* monoclinic HfO2 (space group P21/c), S on O's site next to Sr on Hf's site, charge -1, spin 1/2, on the O site with 3 Hf at a mean 2.08 Å, about C1 symmetry, nucleus: O with 3 Hf at 2.09 to 2.15 Å, 2.56 Å from the atom with the most spin: PBEsol on HSE06 geometries (remark: this charge is never the stable one; the sign means little, as η is near 1) ¹⁷O quadrupole coupling constant 1.14 MHz